Computed values

theta-Al2O3 (C2/m), Mg on Al's site next to interstitial H, charge +1, spin 1/2, on the Al site with 6 O at a mean 1.93 Å, about C1 symmetry, nucleus: O with 2 Al at 1.83 to 1.98 Å and 1 Mg at 2.11 Å, with the most spin by r2SCAN on HSE06 geometries (remark: HSE06, which gave the structure, may spread the hole too far) => quadrupole coupling eQVzz/h of ¹⁷O -9.54 MHz, net spin on the atom (in its Voronoi cell) 0.601 electrons
ferroelectric orthorhombic hafnium oxide, Ti on the Hf site adjacent to Mg on the Hf site, charge -1, spin 1/2, about C1 symmetry, nucleus: O with 3 Hf at 2.05 to 2.15 Å, 2.76 Å from the atom with the most spin by r2SCAN on HSE06 geometries (remark: this charge is never the stable one; the electron may be partly the host's own) => quadrupole coupling eQVzz/h of ¹⁷O 2.19 MHz, net spin on the atom (in its Voronoi cell) 0.025 electrons
HfSiO4 (I41/amd), N on O's site next to P on Si's site, charge +1, spin 1/2, about Cs symmetry, nucleus: O with 1 P at 1.54 Å and 2 Hf at 2.18 to 2.42 Å, 2.42 Å from the atom with the most spin by r2SCAN on HSE06 geometries => quadrupole coupling eQVzz/h of ¹⁷O -5.21 MHz, net spin on the atom (in its Voronoi cell) 0.021 electrons
monoclinic zirconia (No. 14), N on the O site adjacent to Cl on the O site, charge +1, spin 1/2, on the O site with 3 Zr at a mean 2.09 Å and the O site with 3 Zr at a mean 2.09 Å, about C1 symmetry, nucleus: O with 3 Zr at 2.10 to 2.13 Å, 2.72 Å from the atom with the most spin by r2SCAN on HSE06 geometries (remark: this charge is never the stable one) => quadrupole coupling eQVzz/h of ¹⁷O 1.44 MHz, net spin on the atom (in its Voronoi cell) 0.043 electrons
ZrSiO4 (I41/amd), N on O's site next to P on Si's site, charge +1, spin 1/2, about Cs symmetry, nucleus: O with 1 Si at 1.63 Å and 2 Zr at 2.12 to 2.32 Å, 2.82 Å from the atom with the most spin, mean of 2 alike by DD-PBE0 on HSE06 geometries (remark: the sign means little, as η is near 1) => quadrupole coupling eQVzz/h of ¹⁷O -2.75 MHz